Simulation summary

oxygen vacancy with an added nitrogen atom near the interface of monoclinic HfO$_2$(001) deposited on amorphous SiO$_2$, 0.8 Å into the monoclinic HfO2 from interface 2 by DFT (r2SCAN) (remark: one site in one model; a metastable level in HSE06; the same calculation in HSE06 missed its lab check) => ε(+1/0) − E$_{VBM}$ (monoclinic HfO$_2$) 1.77 eV, ε(0/-1) − E$_{VBM}$ (monoclinic HfO$_2$) 1.74 eV